DFT results

AuTi₃H₃ (Pm-3n) | r2SCAN | NN Ti–H separation: 1.86 angstrom | NN Ti–Au separation: 2.95 angstrom
RuHfP (P-62m) | r2SCAN | NN Ru–P separation: 2.46 angstrom | NN Hf–P separation: 2.66 angstrom
Pu₃IBr₇ (Cm) | r²SCAN+rVV10 | NN Pu–Br separation: 2.89 angstrom | NN Pu–I separation: 3.17 angstrom
neptunium tetrabromide (C2/m) | r²SCAN+rVV10 | NN Np–Br separation: 2.64 angstrom